Calculated properties

According to HSE, Ga on the Sc site in a-Sc₀.₄O₀.₆ (remark: this method missed its lab check; a learned potential made the glass; only 3 of 6 sites gave a value) has a σ of the vertical level E − E_V over sites, q = -1 → -2 of 0.22 eV. At the r²SCAN level, Cu₆₄P₂₃Ti₁₃ metallic glass (remark: a learned potential made the glass; the alloy has partly unmixed) shows a c_v (harmonic, 100 K) of 0.269 J g⁻¹ K⁻¹, a c_v (harmonic, 150 K) of 0.348 J g⁻¹ K⁻¹, a c_v (harmonic, 200 K) of 0.389 J g⁻¹ K⁻¹, a c_v (harmonic, 250 K) of 0.412 J g⁻¹ K⁻¹, a c_v (harmonic, 300 K) of 0.426 J g⁻¹ K⁻¹ and a c_v (harmonic, 400 K) of 0.441 J g⁻¹ K⁻¹. According to r2SCAN+rVV10, a-Sn₀.₅₄In₀.₄₆O₁.₇₇ (remark: a learned potential made the glass) has a c_v (harmonic, 100 K) of 0.159 J g⁻¹ K⁻¹, a c_v (harmonic, 150 K) of 0.233 J g⁻¹ K⁻¹, a c_v (harmonic, 200 K) of 0.292 J g⁻¹ K⁻¹, a c_v (harmonic, 250 K) of 0.335 J g⁻¹ K⁻¹, a c_v (harmonic, 300 K) of 0.366 J g⁻¹ K⁻¹ and a c_v (harmonic, 400 K) of 0.406 J g⁻¹ K⁻¹. According to r2SCAN+rVV10, a-Te₅₁As₂₆Si₂₃ (remark: a learned potential made the glass) has a c_v (harmonic, 100 K) of 0.183 J g⁻¹ K⁻¹, a c_v (harmonic, 150 K) of 0.217 J g⁻¹ K⁻¹, a c_v (harmonic, 200 K) of 0.237 J g⁻¹ K⁻¹, a c_v (harmonic, 250 K) of 0.248 J g⁻¹ K⁻¹, a c_v (harmonic, 300 K) of 0.255 J g⁻¹ K⁻¹ and a c_v (harmonic, 400 K) of 0.263 J g⁻¹ K⁻¹. At the r2SCAN+rVV10 level, a-Te₃₆Sb₂₉Ge₂₇Se₈ (remark: a learned potential made the glass) shows a mass density of 5.631 g/cc, an E of 26.947 GPa, a mean coordination number (MCN) of 2.947, an average distance between bonded atoms of 2.737 Å and a ΔE_f of 0.034 eV/atom. According to r2SCAN+rVV10, a-Al₀.₆Y₀.₂₆Si₀.₁₄O₀.₉₂N₀.₄₃ (remark: a learned potential made the glass) has a c_v (harmonic, 500 K) of 0.772 J g⁻¹ K⁻¹ and a c_v (harmonic, 600 K) of 0.811 J g⁻¹ K⁻¹. According to r2SCAN+rVV10, a-Te₄₈Ge₃₁Se₂₁ (remark: a learned potential made the glass; this method failed its lab check; its conductivities tend to be low) has a thermal conductivity (Allen-Feldman, 100 K) of 0.118 W/m-K, a thermal conductivity (Allen-Feldman, 150 K) of 0.122 W/m-K, a thermal conductivity (Allen-Feldman, 200 K) of 0.124 W/m-K, a thermal conductivity (Allen-Feldman, 250 K) of 0.125 W/m-K, a thermal conductivity (Allen-Feldman, 400 K) of 0.126 W/m-K and a thermal conductivity (Allen-Feldman, 500 K) of 0.126 W/m-K. At the r2SCAN+rVV10 level, a-In₀.₈Sn₀.₂O₁.₆ (remark: a learned potential made the glass) shows a mean Born charge of In of 3.29 e, a mean Born charge of O of -2.14 e and a mean Born charge of Sn of 4.00 e.